Computed values

Compound, Space group, System, Functional, Result
orthorhombic Ba3 Bi4 Sn3, Cmmm, -, DFT (r2SCAN), magnetic moment per atom 0.00 μB/atom
monoclinic Fe1 O6 Rh1 S1, P2_1/c, -, r2SCAN+U+rVV10, ρ 4.97 g/cm3; signed distance to the hull of all other phases (positive above) 50 meV per atom; electronic density of states at the Fermi level N(E_F) 0.13 per eV per atom
trigonal Bi5 Ge2, P-3m1, -, r2SCAN+rVV10, formation energy 0.10 eV atom⁻¹
tetragonal Be1 Co1 Ir2, P4/mmm, -, DFT (r2SCAN), largest local moment 2.22 μB; magnetization 0.00 T; Fermi-level spin polarization magnitude 0.00 %; energy change from FM to the most stable non-FM ordering -17.1 meV per magnetic atom
orthorhombic Sn1 Zn2 Zr2, Fdd2, -, DFT (r2SCAN), magnetic moment per atom 0.00 μB/atom
orthorhombic Al1 Re1 Ti2, Cmcm, -, DFT (r2SCAN), ρ 8.33 g/cm3; signed distance to the hull of all other phases (positive above) -49 meV per atom; cohesive energy (E_coh) 5.67 eV atom⁻¹; electronic density of states at the Fermi level N(E_F) 0.20 per eV per atom
hexagonal Hf4 N3 Pt1, P6_3/mmc, -, DFT-PBEsol, formation energy -1.59 eV atom⁻¹
(112) tetragonal Co2 Ge2 Mo1 Ti1 surface, P-4m2, no spin, r2SCAN+rVV10, E_surf 2.82 J m⁻²